First-principles data

HfZrTaS6 in P312, sheet, 1 layer by r²SCAN+D3(BJ) → E_form -1.6 eV/atom
MgYAl, (10-10) film, about 9 Å thick, with La for the outermost Y by HSE06 (remark: doubtful) → density of states within about 0.2 eV of the Fermi energy 0.611 states/eV per atom
CaAg4P2 in Cmmm, no. 65, neutral phosphorus vacancy (V_P), 35-atom cell by HSE06 → density of states within about 0.4 eV of the Fermi energy 0.175 states/eV per atom
Ba2Pd4SnSb3 in C222, no. 21, substitutional platinum on the palladium site (Pt_Pd) (site 2 of 3), 1 in 12 by PBEsol → density of states within about 0.4 eV of the Fermi energy 0.516 states/eV per atom
ThSb in Pm-3m, (110) surface, 10.8 Å film by r²SCAN → density of states within about 0.2 eV of the Fermi energy 0.847 states/eV per atom
Fr2CoF6 in Fm-3m, no. 225, substitutional cesium on the francium site (Cs_Fr), 25% Cs by TPSSh (remark: doubtful: the run may have ended in a false, metastable or unconverged electronic or spin state) → theoretical widest band gap in the vicinity of the Fermi level 2.062 eV, theoretical HOMO-LUMO gap 2.062 eV, M_tot per cell 2 Bohr magnetons, max. atomic spin moment ms 0.990 Bohr magnetons
ordered GaP0.8Sb0.2 in Cm, no. 8, neutral gallium vacancy (V_Ga) (site 5 of 5), 30-atom cell, from the pure elements by PBEsol → E_f 3.7 eV
HfNbTe4 in P-3m1 by r²SCAN+D3(BJ) → density of states within about 0.4 eV of the Fermi energy 0.435 states/eV per atom
NaFeGe2O6 in C2/c by HSE06 (remark: not the ground state) → theoretical E_gap 4.0 eV
Ti2W2C3 in C2/m, no. 12, (110) surface, 8.7 Å film by PBEsol → density of states within about 0.2 eV of the Fermi energy 0.539 states/eV per atom
Ti5Al2C3 MAX phase, substitutional zinc on the aluminum site (Zn_Al), 1 in 8 by vdW-DF2 (remark: doubtful: it includes the strain energy of another functional's geometry) → substitution energy E_sub 0.7 eV
Ca2Ni3CuGa4 in P-4m2, no. 115, neutral copper-on-nickel antisite (Cu_Ni) (5-fold site), 30-atom cell, from the pure elements by PBEsol → E_f 0.3 eV
Hf2TiCu4Si4 in C2/m, no. 12, neutral copper-on-silicon antisite (Cu_Si) (next to 2 Cu, 4 Hf, 1 Si and 2 Ti), 33-atom cell by r²SCAN → average nearest-neighbor outward relaxation at the defect site -0.002 Å, maximum host-atom displacement 0.081 Å
LuPb2 in I4/mmm, no. 139, (100) surface, 9.6 Å film by r²SCAN+SOC → work function Φ 3.9 eV
Cu8Sb in I4/mmm, no. 139, neutral boron at an interstitial site (B_i), 27-atom cell by r²SCAN → density of states within about 0.4 eV of the Fermi energy 0.297 states/eV per atom
Ga6PAs5 in P-4m2, no. 115, neutral phosphorus-on-arsenic antisite (P_As) (site 2 of 3), 24-atom cell, from the pure elements by r²SCAN → E_f -0.1 eV
UIr2Ge2 in P4/nmm, no. 129, (100) surface, 8.3 Å film by HSE06 (remark: not the ground state) → theoretical E_gap 0.0 eV
LaYAl2O6 in Imm2, no. 44, neutral yttrium vacancy (V_Y), 40-atom cell by vdW-DF-cx → M_tot per cell 2.966 Bohr magnetons, max. atomic spin moment ms 0.355 Bohr magnetons
Ba3ZnInGe2 in C2/c, no. 15 by SOGGA (remark: doubtful: it includes the strain energy of another functional's geometry) → ΔH_mix relative to Ba3Zn2Ge2 (Immm) and Ba3In2Ge2 (Immm) 4.950 meV per atom
Fe2PdAl2B2 in Cmmm, no. 65, (100) surface, 7.2 Å film by HISS (remark: doubtful: it includes the strain energy of another functional's geometry) → surface energy per unit area 2.4 J m-2
V2Se3 in P-1 by HSE06 (remark: not the ground state) → max. atomic spin moment ms 2.063 Bohr magnetons
TiMo in Pmmn, no. 59, (010) surface, 4.7 Å film by HSE06 → theoretical E_gap 0.0 eV
ordered Mg0.2Cd0.2Zn0.6O in Cm, no. 8 by PBEsol → theoretical widest band gap in the vicinity of the Fermi level 0.693 eV, theoretical HOMO-LUMO gap 0.693 eV
Cs2BaCd2Te4 in C2/m, no. 12 by PBEsol+D3(BJ) (remark: doubtful: it includes the strain energy of another functional's geometry) → E_form -1.0 eV/atom
FeCo4, (0001) film, about 8 Å thick ({111} on the underlying cubic axes) by WC → density of states within about 0.2 eV of the Fermi energy 1.073 states/eV per atom, spin polarisation in the vicinity of the Fermi level -70.09 %, max. atomic spin moment ms 2.642 Bohr magnetons
Li2NbO3 in C2/m, no. 12, substitutional cadmium on the lithium site (Cd_Li) (site 3 of 3), 1 in 12 by PBEsol → substitution energy E_sub 4.2 eV
Hf2TiMoSi2 in P2_1/m, no. 11, (100) surface, 13.8 Å film by r²SCAN → average distance from each atom to its closest neighbor 2.596 Å, distance between the top and bottom atomic planes of the slab 12.56 Å, shortest interatomic distance 2.497 Å
LaZrGe in I4/mmm, no. 139, neutral germanium vacancy (V_Ge), 30-atom cell by PBEsol → density of states within about 0.4 eV of the Fermi energy 1.233 states/eV per atom
ordered GaSe0.5S0.5 in Imm2, no. 44, 2D form, 1 layer by vdW-DF2 (remark: doubtful) → hole effective mass (harmonic mean over directions) 2.915 m₀
Ta4SnC2P in P-6m2, (11-20) surface, 8.1 Å film by WC → theoretical E_gap 0.0 eV
Rb5TlCl2Br4 in Cm, no. 8 by HSE06 → ΔH_mix relative to Tl3ClBr2 (P-3m1) and Rb3ClBr2 (P-3m1) 0.944 meV per atom
SrCuBi in P-6m2, (11-20) surface, 13.6 Å film by r²SCAN+rVV10+SOC → density of states within about 0.2 eV of the Fermi energy 0.180 states/eV per atom